Computed values

According to PBEsol on r2SCAN geometries, amorphous NbN with one Nb atom replaced by Pd (mean across local environments, one per site) (remark: not checked against measurements; a learned potential made the glass; only 1 site gave a value; sites were chosen for an easy hop of the host's atom) has an activation energy of the vacancy hop relative to Nb's own (barrier difference less binding) of 0.00 eV.